* orthorhombic SO$_{2}$ (sulfur(IV) oxide) in Aea2: PET-OMAD-S+D3(BJ) (machine-learned potential) softest optical mode frequency at q = 0 (negative if unstable) 47.95 cm-1
* InAl2GaBAs5 in Cm, +3% biaxial strain in the (001) plane: revPBE0 calculated smallest direct gap 1.955 eV
* cubic CsRbSe in F$\bar{4}$3m: SevenNet-0 (machine-learned potential) bulk modulus 13 GPa
* orthorhombic NiAu$_{2}$CuSn$_{2}$ in Immm, +2.25% uniaxial deformation along [001]: DFT (PBEsol) V/N 17.4 A^3/atom
* HfNi4Au in F-43m: HISS bulk modulus 211 GPa
* tetragonal Mg$_{2}$CdHgSe$_{4}$ in I$\bar{4}$2m: PET-OMat-S (machine-learned potential) C44 22.11 GPa, Poisson's ratio from the Hill-averaged bulk and shear moduli 0.343, v$_{L}$ (polycrystal) 3.616 km s⁻¹, transverse elastic wave velocity in the polycrystal 1.766 km s⁻¹, Debye temperature from elastic wave velocities 193.1 K
* monoclinic KO$_{2}$Cl in C2/c: hybrid DFT (HSE06) softest optical mode frequency at q = 0 (negative if unstable) 34.33 cm-1
* VSi2I6 in C2/m: r²SCAN+rVV10 ΔH$_{f}$ -0.58 eV per atom
* rhombohedral In$_{3}$Ga$_{2}$P$_{2}$Sb$_{3}$ in R3m, +0.5% uniaxial deformation along [0001]: DFT (PBEsol) softest optical mode frequency at q = 0 (negative if unstable) 26.86 cm-1
* monoclinic Ca$_{6}$Se$_{3}$O$_{2}$ in C2/m, +1% biaxial (001) strain at constant perpendicular cell length: DFT (PBEsol) strain energy 1.762 meV atom⁻¹, average of the two in-plane principal stresses (tension taken as positive) 1.255 GPa
* trigonal GeBiSe$_{3}$ in P$\bar{3}$1m: r²SCAN+rVV10 harmonic mean of the directional hole effective masses 0.405 mₑ
* K2MgZnAs2 in P-4m2: hybrid DFT (HSE06) calculated smallest direct gap 1.393 eV
* hexagonal Au$_{3}$Si in P6$_{3}$/mmc: DFT (LDA) electronic density of states near the Fermi level (within about 0.2 eV) 0.284 states/eV per atom
* trigonal In$_{2}$HfN$_{3}$ in P$\bar{3}$m1: hybrid DFT (HSE06) C33 328.3 GPa, C44 74.76 GPa, Poisson's ratio from the Hill-averaged bulk and shear moduli 0.252, v$_{L}$ (polycrystal) 5.446 km s⁻¹, transverse elastic wave velocity in the polycrystal 3.135 km s⁻¹, Debye temperature from elastic wave velocities 447.8 K
* monoclinic Sc$_{6}$BiSbPS$_{3}$ in C2: SCAN electronic density of states near the Fermi level (within about 0.4 eV) 0.414 states/eV per atom
* tetragonal CsRbAgCl$_{7}$ in I$\bar{4}$m2: DFT (r2SCAN) (remark: doubtful) harmonic mean of the directional hole effective masses 0.991 mₑ